First-principles data

When Ba₂PBr (#166) is calculated with HSE06 hybrid DFT, the calculated bandgap is 1.9 eV.
We ran HSE06 hybrid DFT on Ca₂BiCl (#166) and found that its calculated bandgap is 1.0 eV.
We ran HSE06 hybrid DFT on Ba2PI (R-3m) and found that its calculated bandgap is 1.9 eV.
We ran HSE06 hybrid DFT on vacancy-ordered double perovskite Rb₂HfCl₆ and found that its calculated bandgap is 5.4 eV.